| crystal | symmetry | case | functional | mean density of states in a window of roughly ±0.4 eV centred on E_F [states/eV per atom] |
|---|---|---|---|---|
| Hf4Au2AlIn | P4/mmm | 1 + 1 superlattice | TPSS | 0.833 |